{"formula": "Ca2InGa2", "sg": "C2/m", "xc": "r2SCAN meta-GGA", "R(450 nm) [%]": 57, "R(550 nm) [%]": 55, "R(633 nm) [%]": 56, "R(650 nm) [%]": 57}